Calculated properties

According to transition-state theory on r²SCAN+rVV10 (no better than guessing on published processes), the initial uptake of tricarbonyl(trimethylenemethane)ruthenium after the inhibitor pyridine (100 Pa; a full layer wherever it stays) on bare C54-TiSi2(001) surface relative to amorphous SiO2 (OH density 4.1 nm⁻²) (partial pressure of the precursor: 10 Pa) (remark: this method missed its lab check on sticking probabilities; first steps on ideal surfaces, not a film's selectivity; one patch of a glass that a learned potential made; the reference surface relaxed to a lower form; the slab has a lower form; this approach missed its lab check on selectivity; uptake on TiSi2(001) is rough) has a decimal log of the ratio of uptake rates on TiSi2(001) and on SiO2 at 150 °C of -20.4.